Computed values

At the r2SCAN ΔSCF on r2SCAN+rVV10 geometries level, a C atom (in C2H5; bonded to 2 H and C, and to Pt of the surface; one of 2 alike) of the adsorbed product of the step ZnEt* → Zn* + Et* (earlier: ZnEt2 dissociates at its bond to Et) on adsorbate-free Pt (111) facet (0.94 nm⁻² coverage) (remark: not checked against measurements; the program warned about the relaxation's electronic state; the product may have lower forms) shows a ΔBE (C 1s, adsorbate-free surface WF added) vs. C bonded to 3 H and C in DEZn gas of -1.36 eV, an initial-state part of the C 1s shift (relative to C bonded to 3 H and C in gaseous ZnEt2, after adding the adsorbate-free surface's work function) of 2.02 eV and a final-state (screening) part of the C 1s shift (relative to C bonded to 3 H and C in gaseous ZnEt2, after adding the adsorbate-free surface's work function) of -3.38 eV.

According to r2SCAN+rVV10, Pb/F co-substituted TiO2 (α-PbO2 type, 16 f.u., 1 Pb replacing Ti and 2 F replacing O) (stress-free, lowest-energy arrangement identified) (remark: this method missed its lab check; the rutile cell can't hold a distortion that may lower it; the α-PbO2-type cell is partly reconstructed; these methods wrongly put other TiO2 phases below rutile; the α-PbO2-type cell's phonons weren't tested) has a relative phase energy E − E(rutile) of -36.4 meV per formula unit.

According to harmonic transition-state theory on rev-vdW-DF2, the elementary step SiH3CH3* → SiH2CH3* + H* on RuSi(110) (CsCl structure, Ru/Si termination) precovered with 14.4 Si nm⁻² (in-plane cell area 0.97 nm²) (remark: this method missed its lab check on clean surfaces' barriers; the surface itself rearranges) has a base-10 logarithm of the per-site reverse rate constant in s⁻¹ at 300 °C and unit coverages of 2.8.

According to r2SCAN on HSE06 geometries, Ga incorporated on the Al sublattice neighboring Zn incorporated on the Al sublattice in wurtzite AlN (P6_3mc) (charge +1, spin 1, about Cs symmetry, nucleus: Ga with 4 N at 1.92 to 1.98 Å, part of the defect, 4.93 Å from the atom with the most spin) (remark: the isotropic part lacks core polarization; in a test radical the isotropic part was over 25% off the all-electron value) has an A_iso(⁶⁹Ga) of -42.6 MHz and an axial hyperfine coupling constant b of ⁶⁹Ga (with A∥ = a + 2b) of 1.27 MHz.

According to r2SCAN ΔSCF, an In atom (neighbours O at 2.05, 2.07, 2.14, 2.16 and 2.28 Å; nearest metal Ga at 2.85 Å; 2.43 Å from the defect) at an O vacancy (charge +2; the missing O was bonded to 4 In; nearest metals In at 2.4 Å, In at 2.4 Å, In at 2.6 Å, In at 2.7 Å and Ga at 3.3 Å) in amorphous InGaZnO_x (In/Ga/Zn molar ratio 3/2/1) (remark: not checked against measurements; a learned potential made the glass; includes a lasting rearrangement of the glass; without the cell's charged background, about 0.2 eV higher per unit of positive charge) has a core-electron binding energy shift ΔCEBE of In 3d from the In mean in the defect-free film of 0.39 eV.

At the r2SCAN+rVV10//rev-vdW-DF2 level, adsorbed CHCCCHO on Ir(100) (remark: the same calculation in rev-vdW-DF2 missed its lab check) shows a formation energy relative to CH4(g), H2O(g) and H2(g) of 4.69 eV.

According to HSE, Cd incorporated on the In sublattice in cubic In2O3 (charge +1, spin 1, on the In site with 6 O at a mean 2.19 Å, about C2 symmetry, nucleus: In with 6 O at 2.15 to 2.27 Å, 2.27 Å from the atom with the most spin, mean of 2 alike) (remark: a lower, rearranged state exists; the isotropic part lacks core polarization) has a smallest-magnitude principal component of the indium-115 hyperfine interaction of -39.3 MHz, an intermediate-magnitude principal value of the ¹¹⁵In hyperfine tensor of -40.0 MHz and a largest-magnitude principal value of the ¹¹⁵In hyperfine tensor of -41.8 MHz.

At the r2SCAN+rVV10 level, the reaction O-Y(C5H5)2* + H2O → O-Y(C5H5)(OH)* + CpH (co-reactant's ligand exchange; following O-H* + YCp3 → O-Y(C5H5)2* + CpH; the grafted Y is bonded to one O and one OH of the surface) on (101) face of α-cristobalite (SiO2) bearing 4.9 single silanols (≡Si–OH) per square nanometre (in-plane supercell area of 1.63 nm²) shows a final-state Y–O bond length (new bond) of 2.06 Å and a final-state H–O bond length (new bond) of 1.00 Å.

At the r2SCAN+rVV10 level, Mo(CO)6 on unpassivated, bare Cu(100) (not dissociated, surface concentration 0.99E14 cm-2) (remark: this method missed its lab check; at best metastable, as a reacted form is lower in r2SCAN+rVV10) shows a ΔE_ads (negative means binding) of -0.92 eV.

At the r²SCAN level, N at the coincidence interface of Mo(001) with TiN(001) (most stable site, one solute atom per 0.79 nm², matched at 8:9 surface cells, rotated by 45°, TiN strained by -0.7% and -0.7%) (remark: an idealized interface, with no sites tried inside the TiN) shows a smallest N-N spacing around the solute, measured from the solute atom of 2.85 Å.

According to LAK on r2SCAN geometries, an In atom (bonded to 7 O; 3.69 Å from the defect) at an O vacancy holding one H (charge +1; as H on metal; the missing O was bonded to 1 In and 2 Ga; nearest metals Ga at 1.7 Å, Ga at 2.2 Å, In at 2.3 Å, In at 3.0 Å and Zn at 3.4 Å) in amorphous InGaZnO_x (In/Ga/Zn molar ratio 2/1/1) (remark: such values missed their lab check, which had only other elements; a learned potential made the glass; the sign means little, as η is near 1) has a ¹¹⁵In C_Q of -251 MHz.

According to r²SCAN, an O atom (bonded to 3 In; to 4 In without the defect; 3.89 Å from the defect) at an O vacancy holding two H (charge +2; as one H on metal and a hydroxyl; the missing O was bonded to 1 In and 2 Zn; nearest metals Zn at 1.9 Å, Zn at 2.0 Å, In at 2.2 Å, Zn at 2.7 Å and Zn at 3.1 Å) in amorphous InGaZnO_x (In/Ga/Zn molar ratio 5/1/6) (remark: such values missed their lab check; a learned potential made the glass) has a ¹⁷O NMR quadrupolar coupling parameter C_Q of 3.58 MHz and a η (EFG) of 0.85.

According to HSE, Ir incorporated on the Hf sublattice in m-HfO2 (charge +2, spin 3/2, about C1 symmetry, nucleus: O with 1 Ir at 1.95 Å and 3 Hf at 2.28 to 2.57 Å, 1.95 Å from the atom with the most spin) (remark: the ground state is unsure) has a ¹⁷O principal hyperfine coupling constant (smallest in magnitude) of 6.32 MHz, a principal component of A(¹⁷O) with the second-largest magnitude of -8.17 MHz, an oxygen-17 hyperfine interaction tensor eigenvalue farthest from zero of -18.5 MHz and a core-polarization contribution to the ¹⁷O isotropic hyperfine coupling constant of 9.85 MHz.

According to HSE, V_Si near the interface of HfO2 over SiO2 on Si(110) (2.8 Å into the silicon beneath its SiO2-covered top (110) surface (interface 1), position bonded to 4 Si) (remark: one site in one model; this method missed its lab check) has a Fermi-contact term A_iso for Si-29, atom of highest spin density, q = +1 of -202.3 MHz.

According to ωB97M-V/C-PCM//B3LYP-D4, the aqueous cleavage of the Si-O bond of Si(CH2CH2CF3)(CH3)2-OSiH3 (a cluster model of a silylated oxide or low-k film) by water (helped by H3PO4) (adduct-free direct pathway, 1 M etchant, 3 added explicit waters) (remark: this method missed its lab check; the change with temperature is unreliable) has a lg(k/s⁻¹) per bond from Eyring theory at 80 °C and c(etchant) = 1 mol/L of -5.9 and a lg(k/s⁻¹) per bond from Eyring theory at 160 °C and c(etchant) = 1 mol/L of -4.5.

At the binary-encounter-Bethe (BEB) theory on G0W0 levels//ωB97X-D3(BJ) level, gaseous BMeBr2 (name: dibromo(methyl)borane) (remark: not checked against measurements) shows a ⟨σ_ion v⟩ for Maxwellian electrons at kT_e = 2 eV of 3.3e-16 m³/s, a ⟨σ_ion v⟩ for Maxwellian electrons at kT_e = 3 eV of 3e-15 m³/s, a ⟨σ_ion v⟩ for Maxwellian electrons at kT_e = 5 eV of 2e-14 m³/s and a ⟨σ_ion v⟩ for Maxwellian electrons at kT_e = 10 eV of 1e-13 m³/s.

At the harmonic transition-state theory on optB88-vdW//rev-vdW-DF2 level, the TiCl4* + SiI3* → TiCl3* + SiClI3* step on the (0001) surface of Ti5Si3 with mixed Si/Ti termination (remark: the same calculation in rev-vdW-DF2 missed its lab check on barriers; the program warned about an electronic state; an adsorbed state has a lower form, perhaps behind a barrier; a pose with a barely broken bond is lower; close to its periodic image, so may depend on the cell's size; a much lower path may exist; the path's real top is probably higher; only an estimate, as no saddle converged) shows a base-10 logarithm of the per-site reverse rate constant in s⁻¹ at 300 °C and unit coverages of 2.3.

At the r2SCAN+rVV10 level, a single Hf adatom on Zn(0001) shows a minimum adatom–Zn distance at the TS of the lowest-barrier hop of 2.66 Å, an adatom height at the transition state of the easiest hop, relative to the clean surface's outermost atom of 2.07 Å, a Bader charge at the transition state of the lowest-barrier hop of 0.72 e and a magnitude of the adatom's Hirshfeld spin moment at the transition state of the lowest-barrier hop of 1.14 Bohr magnetons.

At the HSE06 on r2SCAN geometries level, an O atom (bonded to 2 Ga and 1 Zn; 3.00 Å from the defect) at an O vacancy (charge 0; the missing O was bonded to 2 Ga and 1 Zn; nearest metals Ga at 1.3 Å, Zn at 1.8 Å, Ga at 2.4 Å, Ga at 2.9 Å and Zn at 3.5 Å) in amorphous Ga-Zn oxide (Ga:Zn = 5:1) (remark: such values missed their lab check; a learned potential made the glass) shows a ¹⁷O NMR quadrupolar coupling parameter C_Q of 5.42 MHz.

According to r²SCAN, an O atom (bonded to 2 In and 2 Zn; 3.23 Å from the defect) at an O vacancy (charge +2; the missing O was bonded to 2 In and 2 Zn; nearest metals Zn at 2.1 Å, Zn at 2.5 Å, In at 2.5 Å, Zn at 2.9 Å and In at 2.9 Å) in amorphous InZnO_x (In/Zn = 1/3) (remark: such values missed their lab check; a learned potential made the glass; includes a lasting rearrangement of the glass) has a ¹⁷O NMR quadrupolar coupling parameter C_Q of 1.38 MHz and a η (EFG) of 0.23.

According to PBE0-D3(BJ) on a saddle from the learned potential OrbMol-v2, the gas-phase protolysis Ti(N(CH3)2)2Cl2 + N2H4 → Ti(N(CH3)2)2(NH2NH)Cl + HCl (remark: not checked against measurements; DFT didn't confirm this saddle) has a relative electronic energy of the singlet TS for step 2 of 2 (separated reactants taken as zero) of 19.2 kJ mol⁻¹.

According to rev-vdW-DF2, Mo(CH2CHCH2)Cp(CO)2 adsorbed on Mo(321) precovered with 10.8 O per nm² (in-plane cell area 1.67 nm²) (remark: this method missed its lab check on clean surfaces; an adsorbed state may be short-lived; it may split as it lands; an adsorbate's ring lies on the surface, and has nearly left its metal; it binds differently on the clean surface) has a change in adsorbate binding energy from the clean surface (positive = weakened, negative = strengthened) of 4.84 eV.

At the LAK on r2SCAN geometries level, Te-doped AlAs (F-43m, 6.8×10²⁰ cm⁻³, 3.12% of As sites substituted) (regularly spaced neutral dopants, constrained to the pristine r2SCAN cell, no SO coupling) (remark: not checked against measurements) shows a zone-folding-corrected Fermi velocity ratio vF(doped)/vF(undoped band) of 1, a band-unfolding weight on the Fermi surface of 95 %, a Te-projected weight of the band at EF of 3.5 % and a host band weight on the substitution site before doping (at the Fermi surface) of 1.3 %.

According to HSE, N incorporated on the O sublattice neighboring the Cu interstitial in corundum (Al2O3) (charge +1, spin 1/2, about C1 symmetry, nucleus: Al with 5 O at 1.87 to 1.98 Å and 1 N at 1.99 Å, 3.6 Å from the atom with the most spin) (remark: the isotropic part lacks core polarization) has an isotropic hyperfine parameter a for ²⁷Al of 16.7 MHz and a ²⁷Al dipolar hyperfine coupling b (A∥ = a_iso + 2b) of 2.03 MHz.